Computed values

With SOGGA, we obtain for ScCr₂Ge₂ (space group I4/mmm) (-1.5% biaxial strain parallel to (001)) a calculated energy band gap of 0.00 eV.
Calculations on ordered In₀.₂₅Ga₀.₇₅P₀.₅Sb₀.₅ (space group Cmm2) (uniaxial strain ∥ [100]: +1.5%) with HSE06 hybrid DFT yield a calculated energy band gap of 0.57 eV.
With PBE0, we obtain for LaCrCl₂F₄ (space group I4/mmm) (AFM stacking of FM (110) layers) a calculated energy band gap of 4.91 eV.
Calculations on MnIrCoSn (space group F-43m) (+2% uniaxial strain along [110]) with MVS yield a calculated energy band gap of 0.00 eV.
With DFT (PBEsol), we obtain for Ta₃Nb₄Fe (space group P4/mmm) (AFM stacking of FM (100) layers) a calculated energy band gap of 0.00 eV.
With HSE06 hybrid DFT, we obtain for NaGaS₂ (space group I-42d) (with the lattice vectors of AgGaS₂) a calculated energy band gap of 4.31 eV.
Calculations on Pb₃SSe₂ (space group P-3m1) (+1.5% biaxial strain parallel to (0001)) with DFT-LDA yield a calculated energy band gap of 0.16 eV.
With HSE06 hybrid DFT, we obtain for LaVO3 (space group C2/m) a calculated energy band gap of 2.12 eV. Measurements on LaVO3 (perovskite, Pnma) find an optical gap of 1.0 eV (approximate value).
Calculations on Pd₇Al (space group I4/mmm) (+0.8% biaxial strain parallel to (001)) with r2SCAN meta-GGA yield a calculated energy band gap of 0.00 eV.
Calculations on Mg2PtPd3 (space group Cmmm) (+1.5% biaxial strain in the (001) plane) with DFT-LDA yield a calculated energy band gap of 0.00 eV.
With HSE03+SOC, we obtain for Nb₂TaSiGe₅ (space group C2) (+2.4% biaxial strain parallel to (001)) a calculated energy band gap of 0.00 eV.
Calculations on Tl₂GeSe₃ (space group P-1) (-0.75% biaxial strain parallel to (001)) with HSE06 hybrid DFT yield a calculated energy band gap of 1.73 eV. When unstrained Tl2GeSe3 (triclinic, P-1) is measured, the band gap is 1.7 eV.
Calculations on SbTeO (space group I4/mmm) with MS0 yield a calculated energy band gap of 0.00 eV.
Calculations on IrIn₄ (space group Im-3m) with HSE06 hybrid DFT yield a calculated energy band gap of 0.00 eV.
Calculations on TaMoS₄ (space group P-6m2) with rev-vdW-DF2 yield a calculated energy band gap of 0.00 eV.
With DD-PBE0, we obtain for Ca3ZnTaNbO9 (space group P3m1) a calculated energy band gap of 5.15 eV.
With DFT (PBEsol), we obtain for In₂TiBr₂I₄ (space group C2/m) (with the lattice vectors of In₂ZrBr₂I₄) a calculated energy band gap of 0.67 eV.
Calculations on HfRuRhIn (space group P-43m) (+1.5% biaxial strain in the (111) plane) with BLYP yield a calculated energy band gap of 0.00 eV.
With DFT (PBEsol), we obtain for B₂PAs (space group P3m1) a calculated energy band gap of 0.89 eV.
With TM, we obtain for NiAuIn4 (space group P4/mmm) a calculated energy band gap of 0.00 eV.
With HSE06 hybrid DFT, we obtain for ordered MgMo₀.₇₅W₀.₂₅N₂ (space group Imm2) (-3% biaxial strain parallel to (001)) a calculated energy band gap of 1.11 eV.
Calculations on Ga5As2Sb3 (space group I-4m2) (+0.8% uniaxial strain along [110]) with GAM yield a calculated energy band gap of 0.00 eV.
Calculations on FePdCu₂ (space group I-4m2) (ferromagnetic alignment) with HISS yield a calculated energy band gap of 0.00 eV.
With HSE06 hybrid DFT, we obtain for Ga4AlAs2Sb3 (space group Imm2) a calculated energy band gap of 0.84 eV.